DFT results

crystal & case & theory & internuclear distance of the scissile B–N bond to the leaving group [angstrom] & magnitude of the imaginary frequency ν‡ [cm^-1] \\
\hline
third transition state in the aqueous cleavage of the B-N bond of B(NH2)(OH)-NHB(NH2)2 (a cluster model of boron nitride) by water (helped by H3PO4) & 3 further explicit waters, etchant at 1 mol/L, associative path; at this point: H transfer & B3LYP-D4/C-PCM & 1.572 & 1067 \\